Computed values

We ran r2SCAN on an N dangling-bond site backed by two Si with H added, close to the Si3N4/polar-Al0.25Ga0.75N interfaces (2.6 Å into amorphous Si3N4 from interface 2 (N face, (000-1), of Al0.25Ga0.75N)) (remark: one site in one model; a lower structure may be missing; a form with H as a separate proton is probably lower; not checked against measurements) and found that its Eb,H (positive if bound) w.r.t. interstitial H 5.7 Å into amorphous Si3N4 at EF = EV(Al0.25Ga0.75N) is -1.29 eV.